First-principles data

Crystal	Symmetry	Functional	Result
TaOsB	Pmma	DFT (PBE)	net magnetization 0.00 Bohr magnetons per atom
Tl₂HgO₂	C2/m	HSE06 hybrid DFT	calculated energy band gap 1.72 eV
CsKSnI	I4̄2m	r²SCAN+rVV10	ΔEf -1.00 eV per atom
BaGd₂PdO₅	P4/mbm	r2SCAN meta-GGA	bulk modulus 141 GPa
NaLiHgO2	P4/nmm	HSE06 hybrid DFT	calculated smallest direct band-gap energy Eg,dir 3.74 eV; volumetric mass density 5.85 g/cm3
Sr₂Fe₃RhSi₄	P4̄m2	r2SCAN meta-GGA	volumetric mass density 5.26 g/cm3; formation energy with respect to competing phases 96 meV atom⁻¹; cohesive energy per atom 4.59 eV per atom; Fermi-level density of states 0.46 per eV per atom
Sc₃Au₄Ga₂	Amm2	r2SCAN meta-GGA	cell volume per atom 18.4 Å³/atom
Heusler Ba₂HgSn	-	r²SCAN+rVV10	volumetric mass density 6.73 g/cm3; formation energy with respect to competing phases -27 meV atom⁻¹; cohesive energy per atom 2.94 eV per atom